rev-vdW-DF2 predicts that the surface reaction N$_2$O_ads → NO_ads + N_ads on Mo(110) with 2.9 × 10¹⁴ cm⁻² of preadsorbed (CH$_3$)$_3$CN (surface cell area 1.75 nm²) (remark: this method missed its lab check on clean surfaces' barriers; the clean surface's cell may differ in width; the clean surface's value is doubtful) has a TS energy shift, covered minus clean surface, gas-referenced of 0.03 eV. RPBE//rev-vdW-DF2 predicts that SiH$_3$Cl(ads) → SiH$_2$Cl(ads) + H(ads) on Si-terminated RhSi(011), MnP structure with axes b < a < c, at an Cl precoverage of 8.8 nm⁻² (surface cell area 1.58 nm²) (remark: it binds differently on the clean surface) has a TS energy shift, covered minus clean surface, gas-referenced of 1.50 eV. r2SCAN+rVV10//rev-vdW-DF2 gives the surface reaction AlCl$_2$(ads) → AlCl(ads) + Cl(ads) on Al/Co-terminated CoAl(110) initially covered with 5.5 P adatoms per nm² (surface cell area 0.91 nm²) (remark: the same calculation in rev-vdW-DF2 missed its lab check on clean surfaces' barriers; the saddle has no imaginary mode on a rigid slab; the surface itself rearranges; the energy of spin polarization is rev-vdW-DF2's; the slab's lower magnetic state isn't used) a TS energy shift, covered minus clean surface, gas-referenced of 0.87 eV. r2SCAN+rVV10//rev-vdW-DF2 predicts that the reaction chd* → cyclo[CH2CHCHCHCHCH]* + H* on Ir(111) precovered with 3.1 acac per nm² (1.61 nm² cell, acac: acetylacetonate, chd: 1,3-cyclohexadiene) (remark: the same calculation in rev-vdW-DF2 missed its lab check on clean surfaces' barriers; the layer has a lower arrangement that the search missed; the layer rearranges into a higher form than its reference, and a lower one may exist; the search may have missed a lower arrangement of the layer; it binds differently on the clean surface; the clean surface's cell may differ in width) has a TS energy shift, covered minus clean surface, gas-referenced of 2.60 eV. rev-vdW-DF2 predicts that HCOOH* → CHOH* + O* on Ru(0001) with 1.9 chd per nm² (1.59 nm² cell, chd: 1,3-cyclohexadiene) (remark: this method missed its lab check on clean surfaces' barriers; the clean surface's cell may differ in width) has a TS energy shift, covered minus clean surface, gas-referenced of 0.14 eV. RPBE//rev-vdW-DF2 predicts that the reaction NiCp(NO)* → Ni(Cp)* + NO* on Si-terminated NiSi2(111) precovered with 5.2 I per nm² (surface cell area 1.15 nm²) (remark: it binds differently on the clean surface) has a TS energy shift, covered minus clean surface, gas-referenced of 1.56 eV. optB88-vdW//rev-vdW-DF2 gives the reaction RhCp(CO)2* → Rh(CO)2* + (Cp)* on Rh(211) precovered with 7.9 O per nm² (surface cell area 1.78 nm²) (remark: the same calculation in rev-vdW-DF2 missed its lab check on clean surfaces' barriers; the layer rearranges into a higher form than its reference, and a lower one may exist; the clean surface's value is doubtful) a TS energy shift, covered minus clean surface, gas-referenced of 2.85 eV. r2SCAN+rVV10//rev-vdW-DF2 predicts that the reaction SiH4* → SiH3* + H* on Si-terminated Mo3Si(110) precovered with 6.7 I per nm² (1.35 nm² cell) (remark: the same calculation in rev-vdW-DF2 missed its lab check on clean surfaces' barriers; the layer rearranges into a higher form than its reference, and a lower one may exist; it binds differently on the clean surface) has a TS energy shift, covered minus clean surface, gas-referenced of 1.94 eV. rev-vdW-DF2 predicts that the reaction Cu(Me-amd)* → Cu* + Me-amd* on Al-terminated θ-CuAl2(001) precovered with 2.7 CH3CH(CH2)CH3 per nm² (1.46 nm² cell, Me-amd: N,N'-dimethylacetamidinate) (remark: this method missed its lab check on clean surfaces' barriers; the saddle has no imaginary mode on a rigid slab; the surface itself rearranges; the search may have missed a lower arrangement of the layer; the clean surface was searched harder than the layer) has a TS energy shift, covered minus clean surface, gas-referenced of -0.18 eV. RPBE//rev-vdW-DF2 predicts that the C54-TiSi$_2$(111) surface step Ti(CH$_3$)Cl$_3$(a) → Ti(CH$_2$)Cl$_3$(a) + H(a) (Si-terminated, 8.8 CH$_3$/nm² preadsorbed) (surface cell area 1.36 nm²) (remark: the surface itself rearranges; the layer rearranges into a higher form than its reference, and a lower one may exist; may include a further rebuilding of the surface; the clean surface was searched harder than the layer; it binds differently on the clean surface) has a TS energy shift, covered minus clean surface, gas-referenced of 2.65 eV. r2SCAN+rVV10//rev-vdW-DF2 gives the reaction SiCl4* → SiCl3* + Cl* on Si-terminated tetragonal MoSi2(112) precovered with 3.6 (Cp) per nm² (surface cell area 1.65 nm²) (remark: the same calculation in rev-vdW-DF2 missed its lab check on clean surfaces' barriers; the barrier may be too high, as the path starts above the reactants' lowest state; the layer rearranges into a higher form than its reference, and a lower one may exist; the search may have missed a lower arrangement of the layer; the saddle is mainly another motion than the bond's breaking; the clean surface's cell may differ in width) a TS energy shift, covered minus clean surface, gas-referenced of 1.84 eV. RPBE//rev-vdW-DF2 predicts that bond scission in SiH$_2$Cl$_2$* yielding SiHCl$_2$* + H* on Si-terminated NbSi$_2$(10$\bar{1}$2) after adsorption of an additional 13.7 Si atoms nm⁻² (surface cell area 1.53 nm²) (remark: the layer has a lower arrangement that the search missed; the surface itself rearranges; it binds differently on the clean surface) has a TS energy shift, covered minus clean surface, gas-referenced of 0.98 eV. rev-vdW-DF2 predicts that the dissociation of adsorbed Al(CH$_3$)$_2$Cl into adsorbed Al(CH$_3$)$_2$ and Cl on CO-precovered Al/Ni-terminated NiAl(110) (8.5 CO/nm²) (surface cell area 0.94 nm²) (remark: this method missed its lab check on clean surfaces' barriers; the saddle has no imaginary mode on a rigid slab; it binds differently on the clean surface) has a TS energy shift, covered minus clean surface, gas-referenced of 0.73 eV. rev-vdW-DF2 gives the reaction Si3H8* → SiH3SiHSiH3* + H* on Si-terminated IrSi(011) (axes b < a < c) precovered with 2.5 CH2CHCH2 per nm² (surface cell area 1.57 nm²) (remark: this method missed its lab check on clean surfaces' barriers; the layer rearranges into a higher form than its reference, and a lower one may exist; it binds differently on the clean surface; the clean surface's value is doubtful) a TS energy shift, covered minus clean surface, gas-referenced of 1.00 eV. RPBE//rev-vdW-DF2 predicts that the reaction Si3H8* → SiH3SiH2* + SiH3* on Si-terminated CoSi2(111) precovered with 3.4 (EtCp) per nm² (surface cell area 1.49 nm²) (remark: the layer has a lower arrangement that the search missed; only an estimate, as no saddle converged; the clean surface's cell may differ in width; it binds differently on the clean surface) has a TS energy shift, covered minus clean surface, gas-referenced of 2.43 eV. rev-vdW-DF2 gives the reaction Al(C2H5)3* → Al(C2H5)2* + C2H5* on Al-terminated γ-TiAl(110) precovered with 2.9 CH3CH(CH3)O per nm² (surface cell area 1.37 nm²) (remark: this method missed its lab check on clean surfaces' barriers; the saddle has no imaginary mode on a rigid slab; it binds differently on the clean surface) a TS energy shift, covered minus clean surface, gas-referenced of 0.25 eV. rev-vdW-DF2 gives SiH$_2$Cl$_2$* dissociating to SiHCl$_2$* + H* on Ni/Si-terminated NiSi(111) at 1.9 Me-amd/nm² (1.54 nm² cell, Me-amd: N,N'-dimethylacetamidinate) (remark: this method missed its lab check on clean surfaces' barriers; the barrier may be too high, as the path starts above the reactants' lowest state; the layer rearranges into a higher form than its reference, and a lower one may exist; the search may have missed a lower arrangement of the layer; the saddle is mainly another motion than the bond's breaking; the clean surface's cell may differ in width) a TS energy shift, covered minus clean surface, gas-referenced of 0.09 eV.